HSE06+D3 run on TiSn3SSe7 [P3m1] finished: calculated smallest direct gap = 0.965 eV
SevenNet-0 (machine-learned potential) run on KB2BiO6 [R-3] finished: formation energy = -1.9 eV/atom
r2SCAN+rVV10 run on Hf2TaVS8 [P3m1], on the lattice of Hf2TaZrS8 finished: mean distance to the nearest neighbour = 2.502 Å, mean distance from the V site to its 6 nearest neighbours = 2.440 Å
HSE06 run on HfPd8 [I4/mmm], +1% uniaxial strain along [001] finished: volume = 15 Å³/atom
PBEsol run on La2Zr2Se7 [Fd-3m] finished: volume = 28 Å³/atom
AM05 run on ZrTi2Ta6 [C2/m] finished: density of states within about 0.2 eV of the Fermi level = 1.655 states/eV per atom
PBEsol run on BaCuAg2In [I4mm], +3% uniaxial strain along [001] finished: density of states within about 0.2 eV of the Fermi level = 0.520 states/eV per atom, energy relative to the unstrained cell = 1.891 meV/atom, uniaxial stress, positive in tension = 0.771 GPa
r²SCAN run on LaLiCdAs2 [P3m1] finished: density = 5.636 g/cm³, mean distance to the nearest neighbour = 2.763 Å, lattice constant a = 4.410 Å, lattice constant c = 7.139 Å, mean distance from the Li site to its 3 nearest neighbours = 2.700 Å
HSE06 run on Na2SiSe3 [Cmc2_1], +1% biaxial strain in the (001) plane finished: mean electron effective mass = 0.30 m_e
PET-OMAD-S (machine-learned potential) run on Ba5Ga5Al [P-6m2] finished: lowest optical phonon at the zone centre (negative if imaginary) = 46.67 cm⁻¹
HSEsol run on Ba3Tb2O5Cl2 [I4/mmm], +1.2% biaxial strain in the (110) plane finished: net magnetic moment = 1.0 μB/atom
PBEsol run on Au [Fm-3m] finished: density of states within about 0.2 eV of the Fermi level = 0.283 states/eV per atom, mean Fermi velocity = 13.42 10⁵ m/s